Calculated properties

HSE06 hybrid DFT gives BaBiGePt2(100) (space group P2_1/m, no. 11) (14.3 Å thin film) (remark: doubtful: it includes the strain energy of another functional's geometry) a surface energy of 0.7 J/m^2. r2SCAN meta-GGA gives RhSn2(110) (space group Fm-3m, no. 225) (11.2 Å thin film) a surface energy of 0.9 J/m^2.